Q: What does r2SCAN give for AgCuSe4SiZn in I-4, No. 82?
A: The CBM effective mass is 0.13 m_e.

Task: estimate the PBEsol result for S6TeZn7 in Imm2, No. 44.
Answer: CBM effective mass 0.15 m_e

Q: What does SCAN give for AlH5Tl2 in P4/mmm, No. 123?
A: The CBM effective mass is 0.25 m_e.

Task: estimate the r2SCAN+D3(BJ) result for NaBeN in P63/mmc.
Answer: CBM effective mass 0.31 m_e